DFT results

Calculations on tetragonal NaLiBr₂ (P4/mmm, tetragonal) with r²SCAN yield a mixing enthalpy with respect to Fm3̄m NaBr and Fm3̄m LiBr of 25.42 meV atom⁻¹.